| crystal | case | functional | remark | result |
|---|---|---|---|---|
| indium gallium oxide (amorphous, 1 In per 1 Ga) | In atom (bonded to 6 O; 2.80 Å from the defect) at two interstitial H from a split H2 (charge 0; as one H on metal and a hydroxyl; the metals nearest to either H are In at 1.8 Å, Ga at 2.3 Å, In at 2.7 Å, In at 2.7 Å and In at 2.8 Å) | HSE06 on r2SCAN geometries | such values missed their lab check, which had only other elements; a learned potential made the glass | C_Q(¹¹⁵In) 120 MHz |
| amorphous 2:3:1 indium-gallium-zinc oxide | In atom (bonded to 5 O; 3.14 Å from the defect) at an O vacancy holding two H (charge 0; as two H on metals; the missing O was bonded to 2 In and 1 Ga; nearest metals Ga at 1.8 Å, In at 2.1 Å, In at 2.5 Å, Ga at 3.0 Å and Zn at 3.0 Å) | HSE06 on r2SCAN geometries | such values missed their lab check, which had only other elements; a learned potential made the glass | C_Q(¹¹⁵In) -236 MHz |
| amorphous 2:1:3 indium-gallium-zinc oxide | In atom (bonded to 6 O; 2.70 Å from the defect) at interstitial H (charge +1; as a hydroxyl; nearest metals Ga at 2.4 Å, Zn at 2.6 Å, Zn at 2.7 Å, In at 2.7 Å and Ga at 3.0 Å) | HSE06 on r2SCAN geometries | such values missed their lab check, which had only other elements; a learned potential made the glass | C_Q(¹¹⁵In) -201 MHz |
| amorphous In-Zn oxide (In:Zn = 2:1) | In atom (bonded to 6 O at 2.08 to 2.34 Å), defect-free, quenched sample 5 | r2SCAN with semicore states | such values missed their lab check, which had only other elements; a learned potential made the glass | C_Q(¹¹⁵In) 267 MHz |
| amorphous In2O3 | In atom (bonded to 5 O; 3.74 Å from the defect) at interstitial H (charge -1; as a hydroxyl; nearest metals In at 2.5 Å, In at 2.6 Å, In at 2.8 Å, In at 2.9 Å and In at 3.0 Å) | r2SCAN meta-GGA | such values missed their lab check, which had only other elements; a learned potential made the glass; it may ionize in a larger cell; metals trap two of the electrons, and in HSE06 such forms are almost never as stable as charge +1; includes a lasting rearrangement of the glass | C_Q(¹¹⁵In) 165 MHz; EFG asymmetry parameter η 0.73 |
| amorphous In-Ga-Zn oxide (In:Ga:Zn = 5:1:6) | In atom (with a share of the trapped electrons; neighbours O at 2.11, 2.14, 2.23 and 2.51 Å; nearest metal Zn at 2.83 Å; 1.56 Å from the defect) at an O vacancy with one H 3.3 Å away (charge -1; as H on metal; the missing O was bonded to 2 In and 2 Zn; the metals nearest to the vacant site are In at 1.6 Å, Zn at 1.8 Å, Zn at 2.0 Å, Zn at 2.3 Å and Zn at 3.6 Å) | LAK on r2SCAN geometries | such values missed their lab check, which had only other elements; a learned potential made the glass; it may ionize in a larger cell; metals trap two of the electrons, and in HSE06 such forms are almost never as stable as charge +1 | C_Q(¹¹⁵In) 278 MHz; EFG asymmetry parameter η 0.44 |
| amorphous 3:2:1 indium-gallium-zinc oxide | In atom (bonded to 6 O; 3.44 Å from the defect) at an O vacancy with one H 6.8 Å away (charge +1; as H on metal; the missing O was bonded to 2 In, 1 Ga and 1 Zn; the metals nearest to the vacant site are Zn at 1.9 Å, In at 1.9 Å, Ga at 2.3 Å, In at 2.5 Å and In at 3.4 Å) | r2SCAN meta-GGA | such values missed their lab check, which had only other elements; a learned potential made the glass; includes a lasting rearrangement of the glass | C_Q(¹¹⁵In) 188 MHz; EFG asymmetry parameter η 0.50 |
| InGaZnO4 in a low-density amorphous state at 5.24 g/cm³ | In atom (bonded to 5 O; 3.61 Å from the defect) at an O vacancy with one H 2.8 Å away (charge -1; as H on metal; the missing O was bonded to 2 Ga and 2 Zn; the metals nearest to the vacant site are Ga at 1.5 Å, Ga at 1.6 Å, Zn at 2.5 Å, Zn at 2.8 Å and Ga at 3.6 Å) | r2SCAN meta-GGA | such values missed their lab check, which had only other elements; a learned potential made the glass; metals trap two of the electrons, and in HSE06 such forms are almost never as stable as charge +1; the sign means little, as η is near 1 | C_Q(¹¹⁵In) 142 MHz; EFG asymmetry parameter η 0.98 |
| indium gallium oxide (amorphous, 1 In per 2 Ga) | In atom (with a share of the trapped electrons; neighbours O at 2.15, 2.21, 2.22 and 2.33 Å; nearest metal Ga at 2.58 Å; 1.54 Å from the defect) at an O vacancy with one H 3.6 Å away (charge -1; as H on metal; the missing O was bonded to 1 In and 2 Ga; the metals nearest to the vacant site are In at 1.5 Å, Ga at 1.7 Å, In at 2.5 Å, Ga at 3.0 Å and Ga at 3.3 Å) | LAK on r2SCAN geometries | such values missed their lab check, which had only other elements; a learned potential made the glass; metals trap two of the electrons, and in HSE06 such forms are almost never as stable as charge +1; the sign means little, as η is near 1 | C_Q(¹¹⁵In) -304 MHz; EFG asymmetry parameter η 0.89 |
| amorphous 3:1:1 indium-gallium-zinc oxide | In atom (with a share of the trapped electrons; neighbours O at 2.11, 2.27 and 2.28 Å; nearest metal In at 2.94 Å; 2.64 Å from the defect) at an O vacancy holding one H (charge -1; as H on metal; the missing O was bonded to 2 In and 2 Zn; nearest metals Zn at 1.7 Å, In at 2.2 Å, Zn at 2.3 Å, In at 2.6 Å and Zn at 3.7 Å) | r2SCAN meta-GGA | such values missed their lab check, which had only other elements; a learned potential made the glass; it may ionize in a larger cell; metals trap two of the electrons, and in HSE06 such forms are almost never as stable as charge +1; the sign means little, as η is near 1 | C_Q(¹¹⁵In) -243 MHz; EFG asymmetry parameter η 0.97 |
| indium gallium oxide (amorphous, 2 In per 1 Ga) | In atom (bonded to 6 O; 2.07 Å from the defect) at an O vacancy (charge +2; the missing O was bonded to 2 In and 1 Ga; nearest metals In at 2.0 Å, In at 2.1 Å, Ga at 2.4 Å, In at 2.9 Å and Ga at 3.4 Å) | HSE06 on r2SCAN geometries | such values missed their lab check, which had only other elements; a learned potential made the glass; includes a lasting rearrangement of the glass | C_Q(¹¹⁵In) 184 MHz |
| amorphous 1:1:4 indium-gallium-zinc oxide | In atom (bonded to 6 O; 3.90 Å from the defect) at interstitial H (charge -1; as H on metal; nearest metals Zn at 1.6 Å, Zn at 1.7 Å, Ga at 3.0 Å, Ga at 3.1 Å and Zn at 3.6 Å) | r2SCAN meta-GGA | such values missed their lab check, which had only other elements; a learned potential made the glass; usually not the lowest form at this charge; the sign means little, as η is near 1 | C_Q(¹¹⁵In) -227 MHz; EFG asymmetry parameter η 0.98 |